DFT results

Compound  Symmetry  Functional  Calculated energy band gap [eV]
AgPt17S36  P-3m1, #164  HSE06+D3  0.00
Pd2S3  Pmmn, #59  r2SCAN+rVV10  0.23
LiAgF4  Cmc21  HSE06  3.48
RbLi5Mg3V4Si16O48  P-1, #2  HSE06  4.06
HgCdSi2As4  I-4, #82  HSE06  0.95
Sr12BiV7O32  P1  r2SCAN  2.83
SnSi35C36  P3m1, #156  HSE06+D3  3.12
OsTe15O48  R-3  r2SCAN  0.49